First-principles data

Within r2SCAN ΔSCF on r2SCAN+rVV10 geometries, a Cl atom (in Cl3Hf; bonded to Hf; Cl-Hf 2.30 Å; one of 2 alike) of the adsorbed product of the step HfCl4 → HfCl3* + Cl* on low-quartz SiO2(0001), bare, siloxane-terminated (adsorption density 0.70 nm⁻²) (remark: its lab check passed, but had no case like this; the product may have lower forms) is found to have a core-level Cl 2p3/2 binding energy (from the vacuum level of the adsorbate-free surface, calibrated to one measured line) of 204.56 eV.
Within PBEsol ΔSCF on r2SCAN+rVV10 geometries, a Cl atom (in Cl4Hf; bonded to Hf; accepting an H bond from N; one of 3 alike) of reacted HfCl4 (turned into Cl4FHf (with F from the slab, on F and Ga)) on GaN(10-10), with one F on each top Ga and one H on each top N (adsorption density 1.01 nm⁻²) (remark: its lab check passed, but had no case like this; other products may be lower) is found to have a core-level Cl 2p3/2 binding energy (from the vacuum level of the adsorbate-free surface, calibrated to one measured line) of 204.25 eV.